| Formula | Space group | System | Theory | Remark | Formation energy [eV] |
|---|---|---|---|---|---|
| Ca3Sr5Si4 | No. 6 | neutral vacancy on the silicon sublattice (VSi) (site 1 of 4), 24-atom cell, from the pure elements | r2SCAN+D3(BJ)-ATM | - | 3.0 |
| BiNbTi6 | No. 38 | neutral helium interstitial (He_i), 32-atom cell, from the pure elements | r2SCAN meta-GGA | - | 2.4 |
| Ag5AuTe8 | No. 82 | neutral gold on the silver site (AuAg) (next to 4 Te), 28-atom cell, from the pure elements | r2SCAN meta-GGA | - | 0.3 |
| TeSe2 | No. 5 | neutral lithium interstitial (Li_i), 24-atom cell, Te-rich | r2SCAN+D3(BJ) | - | -0.8 |
| Al3In2P5 | No. 8 | neutral vacancy on the phosphorus sublattice (VP) (site 3 of 5), 30-atom cell, from the pure elements | N12 | doubtful: it includes the strain energy of another functional's geometry | 3.1 |
| VNb4ZrN6 | No. 146 | neutral niobium on the zirconium site (Nb_Zr), 48-atom cell, from the pure elements | r2SCAN-L | doubtful: it includes the strain energy of another functional's geometry | 0.9 |
| AlZn2Au4Sc | No. 166 | neutral aluminum on the scandium site (AlSc), 32-atom cell, from the pure elements | DFT (PBEsol) | - | 1.6 |
| MoVTi6C4 | No. 160 | neutral vacancy on the titanium sublattice (v_Ti) (site 1 of 2), 24-atom cell, from the pure elements | DFT (PBEsol) | - | 4.4 |
| NiNbSi2 | No. 129 | neutral vacancy on the silicon sublattice (VSi) (4-fold site), 32-atom cell, from the pure elements | DFT (PBEsol) | - | 3.1 |
| Ni3Fe2Ca | No. 191 | neutral vacancy on the nickel sublattice (VNi), 36-atom cell, from the pure elements | DFT (PBEsol) | - | 2.0 |
| MoNi2Si2 | P4/mbm | neutral Si vacancy, 30-atom cell, from the pure elements | r2SCAN+rVV10 | - | 2.4 |
| Zr5Sb3 | No. 193 | neutral antimony on the zirconium site (SbZr) (5-fold site), 48-atom cell, Sb-rich | HSE06 hybrid DFT | doubtful: it includes the strain energy of another functional's geometry | -2.0 |
| Al3Ni3PtCo | No. 99 | neutral vacancy on the aluminum sublattice (VAl) (site 1 of 3), 32-atom cell, from the pure elements | SevenNet-0 (machine-learned potential) | - | 2.4 |
| barium iron niobate | No. 225 | neutral vacancy on the iron sublattice (VFe), 40-atom cell, from the pure elements | LAK | not the ground state; doubtful: it includes the strain energy of another functional's geometry | 8.7 |
| Sn9Y2Mg | No. 123 | neutral oxygen interstitial (O_i), 24-atom cell, from the pure elements | DFT (PBEsol) | - | -2.3 |
| Ni2TiTe3 | No. 11 | neutral vacancy on the tellurium sublattice (VTe) (next to 3 Ni and 1 Ti), 24-atom cell, from the pure elements | r2SCAN meta-GGA | doubtful: it includes the strain energy of another functional's geometry | 2.7 |
| TcCs2Cl4I2 | No. 139 | neutral vacancy on the cesium sublattice (VCs), 36-atom cell, from the pure elements | LAK | doubtful: it includes the strain energy of another functional's geometry | 4.4 |
| Cr5Te6Se2 | No. 12 | neutral vacancy on the selenium sublattice (VSe), 26-atom cell, from the pure elements | SCAN | doubtful: it includes the strain energy of another functional's geometry | 2.2 |
| MoWTaTi | No. 216 | neutral titanium on the tungsten site (TiW), 32-atom cell, from the pure elements | PET-OMAD-S (machine-learned potential) | - | -0.1 |
| Zn7Rh | No. 225 | neutral rhodium on the zinc site (RhZn) (next to 12 Zn), 32-atom cell, Rh-rich | r2SCAN meta-GGA | - | -1.5 |
| Al12Mo2NbTi | No. 139 | neutral niobium on the aluminum site (NbAl) (next to 8 Al and 4 Mo), 32-atom cell, from the pure elements | r2SCAN meta-GGA | - | 0.6 |
| Al6AuBa | No. 123 | neutral barium on the aluminum site (BaAl) (5-fold site), 32-atom cell, from the pure elements | PET-OMAD-S (machine-learned potential) | - | 1.2 |
| In4GaAs5 | I-4m2 | neutral As vacancy (site 1 of 3), 30-atom cell, from the pure elements | r2SCAN+D3(BJ) | - | 3.0 |
| Pt3Ba2 | No. 15 | neutral vacancy on the platinum sublattice (VPt) (site 1 of 2), 30-atom cell, Ba-rich | r2SCAN+SOC | doubtful: it includes the strain energy of another functional's geometry | 0.4 |